Computed values

Task: estimate the transition-state theory on ωB97M-V//r2SCAN+rVV10 with a CCSD(T) cluster correction result for the etch step (*O)SiF3 + Cl(g) → *O• + SiClF3(g) (Cl• breaking the last Si-O back bond, from the Si side; once the site has reacted with 1 HF) on amorphous SiO2 with 4.1 F per nm² (at a site where one Si atom starts bonded to F at 1.56, F at 1.56, F at 1.57, O at 1.60 Å, 1.45 nm² cell) (remark: this method missed its lab check on barriers; one patch of a glass that a learned potential made; one site of one small amorphous model; semilocal DFT tends to lower or remove radicals' barriers; the products lie above the transition state; the surface is metastable, as it has a lower form).
Answer: base-10 logarithm of the forward rate constant in s⁻¹ at 25 °C, with the adsorbed state as the initial state -14.6 and base-10 logarithm of the forward rate constant in s⁻¹ at 250 °C, with the adsorbed state as the initial state -3.2

Task: estimate the transition-state theory on r2SCAN+rVV10 result for the reaction Si-H* + SiH2(NEt2)2 → Si-NEt2* + SiH3(NEt2) (ligand's swap with surface hydrogen) on Si(100)-2×1 fully terminated by H–Si–Si–H dimers (calculated in a cell of 1.18 square nanometers) (remark: not checked against measurements; a higher saddle may lie on the way; a lower path may exist; crowded by its periodic images).
Answer: log_10 k(100 °C) for barrier crossing by the adsorbed reactant (k in s⁻¹) -4.8, log_10 k(200 °C) for barrier crossing by the adsorbed reactant (k in s⁻¹) -1.3, log_10 k(300 °C) for barrier crossing by the adsorbed reactant (k in s⁻¹) 1.0 and log_10 k(400 °C) for barrier crossing by the adsorbed reactant (k in s⁻¹) 2.7

Task: estimate the transition-state theory on HSE06-D3(BJ)//r2SCAN+rVV10 with a CCSD(T) cluster correction result for the reaction N-H* + PO(OMe)3 → N-PO(OMe)2* + MeOH (first ligand exchange) on (0001) face of β-Si3N4 bearing 6.0 NH2 and 6.0 NH per 100 Å² (calculated in a cell of 1.50 square nanometers) (remark: r2SCAN+rVV10 missed its lab check on barriers).
Answer: log_10 k(100 °C) for barrier crossing by the adsorbed reactant (k in s⁻¹) -12.2, log_10 k(200 °C) for barrier crossing by the adsorbed reactant (k in s⁻¹) -7.1, log_10 k(300 °C) for barrier crossing by the adsorbed reactant (k in s⁻¹) -3.8 and log_10 k(400 °C) for barrier crossing by the adsorbed reactant (k in s⁻¹) -1.4

Q: What does transition-state theory on HSE06-D3(BJ)//r2SCAN+rVV10 with a ωB97M-V cluster correction give for the etch step (*Ge)GeHCl2 → *GeH + GeCl2(g) (GeCl2 leaving) on Ge(111), with one H on each top Ge atom (1.25 nm² cell) (remark: r2SCAN+rVV10 missed its lab check on barriers)?
A: The barrier-crossing rate constant at 25 °C, expressed as log10(k/s⁻¹) is -16.7, the barrier-crossing rate constant at 250 °C, expressed as log10(k/s⁻¹) is -4.0 and the barrier-crossing rate constant at 600 °C, expressed as log10(k/s⁻¹) is 2.7.